formula, space group, case, theory, result, lab value
Co4GeSi, P-6m2, on the lattice of Pd4GeSi, DFT-PBE, mean NN distance 2.439 Å; mean distance between the Co site and its first-shell neighbors 2.777 Å, -
orthorhombic In2GaPAs2, Imm2, -, DFT-PBEsol, formation enthalpy -0.23 eV per atom, -
tetragonal AlPt2, I4/mmm, -, DFT-PBEsol, frequency of the lowest Γ-point optical mode (negative values denote imaginary frequencies) 74.14 1/cm, -
tetragonal Pb2SSe, P4/mmm, -, DFT (r2SCAN), v_t (polycrystal) 1.990 km s⁻¹; Debye temperature from elastic wave velocities 216.6 K, -
tetragonal Sn2LaNbO6, P4/mmm, -, MACE-MPA-0 (machine-learned potential), frequency of the lowest Γ-point optical mode (negative values denote imaginary frequencies) -368.2 1/cm, -
La2MoSbSe2, P-4m2, on the lattice of La2MoSbTe2, DFT-PBE, DOS near E_F (about ±0.2 eV) 0.951 states/eV per atom, -
CdHg2Zn2S5, Imm2, -, MACE-MPA-0 (machine-learned potential), atomic volume 23.9 Å^3/atom, -
monoclinic Cd3ZnSe4, Pm, uniaxially strained by +0.8% along [100], Stillinger-Weber (force field), atomic volume 26.5 Å^3/atom, -
wurtzite magnesia, -, -, DFT-PBE, theoretical minimum direct band gap 3.418 eV, MgO (Fm-3m): band gap = 7.8 eV (direct)
CdSnBr6, -, "ultrathin sheet, fixed ZnSnBr6 cell", hybrid DFT (HSE06), theoretical band gap E_g 3.03 eV, -
wurtzstannite silver zinc tin sulfide, -, -, PET-MAD-S 1.6 (machine-learned potential), arithmetic mean of the Voigt and Reuss shear moduli 14.95 GPa; Hill-averaged Young's modulus 41.22 GPa; energy relative to the I-4 phase 9.94 meV/atom; Hill-averaged Poisson ratio 0.379; longitudinal sound velocity v_l (polycrystalline) 4.015 km s⁻¹; v_t (polycrystal) 1.772 km s⁻¹, -
rhombohedral Mn2NiCuSb2, R3m, -, DFT-PBE, theoretical density 7.277 g/cm^3; mean NN distance 2.570 Å; unit-cell parameter a 4.248 Å; lattice constant c 20.83 Å; average Ni-site bond length (8 nearest neighbors) 2.576 Å, -
Na2Zn2O3, P43212, +1% biaxial strain in the (100) plane, HSE06@PBE, theoretical band gap E_g 2.96 eV, -
orthorhombic HfWCN, Pmn2_1, fixed NbWCN cell, revPBE, DOS near E_F (about ±0.2 eV) 0.615 states/eV per atom, -
ScAlO3, R32, -, rSCAN, theoretical band gap E_g 4.93 eV, -
tetragonal FeCoPt, I4mm, fixed FeCoNi cell, DFT-PBEsol, "DOS near E_F (about ±0.2 eV) 1.491 states/eV per atom; average Fermi velocity 2.889 10⁵ m/s; spin polarization ratio near the Fermi energy 34.89 %; maximum local spin moment 1.660 Bohr magnetons; Drude ħω_p (rms average over x, y and z) 6.736 eV; bare in-plane plasma frequency ω_p,ab 7.147 eV", -